beta-cadmium tellurite (space group Pnma) by r2SCAN+D3 -> formation energy per atom -1.27 eV per atom [experimental value: CdTeO3 (phase not stated): formation enthalpy -645.6 kJ/mol (crystalline)]